{"formula": "O9Pb3Ti2Zr", "sg": "#99", "xc": "DFT (PBEsol)", "lattice constant a [Å]": 3.947, "lattice constant c [Å]": 12.65}
{"formula": "GeSiCSn", "sg": "Cm", "xc": "r2SCAN meta-GGA", "lattice constant a [Å]": 16.32, "lattice constant b [Å]": 3.657, "lattice constant c [Å]": 7.562, "density [g/cm³]": 5.249, "mean distance to the nearest neighbour [Å]": 2.134, "β of the conventional cell [°]": 103.3}
{"formula": "HfZrS3Se", "sg": "Pm", "case": "P substituting for S (site 3 of 3), 1 in 12", "xc": "PBE+D3(BJ)", "lattice constant a [Å]": 5.793, "lattice constant b [Å]": 3.638, "lattice constant c [Å]": 6.297, "mean distance from the doped site to its 3 nearest neighbours [Å]": 2.557, "change in volume per atom [%]": -1.215}
{"formula": "Al3As2P", "sg": "#44", "case": "Te replacing As, site fraction 1/10", "xc": "DFT (PBE)", "lattice constant a [Å]": 4.011, "lattice constant b [Å]": 12.06, "lattice constant c [Å]": 5.665, "mean distance from the doped site to its 4 nearest neighbours [Å]": 2.711, "change in volume per atom [%]": 1.178}
{"formula": "BP", "sg": "#194", "xc": "rev-vdW-DF2", "lattice constant a [Å]": 3.213, "lattice constant c [Å]": 7.143, "density [g/cm³]": 2.174, "mean distance to the nearest neighbour [Å]": 1.855, "mean spacing of the layers [Å]": 3.571, "observed": "BP (cubic, F-43m): density = 2.97 g/cm³"}
{"formula": "Ga4S2SeTe", "case": "2D sheet", "xc": "r2SCAN meta-GGA", "lattice constant a [Å]": 3.768, "lattice constant b [Å]": 6.502, "height between the outermost atoms [Å]": 4.852}
{"formula": "As2NbP2Ta", "sg": "#8", "xc": "DFT (PBEsol)", "lattice constant a [Å]": 9.095, "lattice constant b [Å]": 3.304, "lattice constant c [Å]": 13.39, "density [g/cm³]": 8.074, "mean distance to the nearest neighbour [Å]": 2.510, "β of the conventional cell [°]": 96.92}
{"formula": "ReS4Sn", "sg": "#187", "case": "Sb replacing S (next to 3 Re), site fraction 1/16", "xc": "PBE+D3(BJ)", "lattice constant a [Å]": 3.423, "lattice constant c [Å]": 11.69, "mean distance from the doped site to its 3 nearest neighbours [Å]": 2.790, "change in volume per atom [%]": 0.723}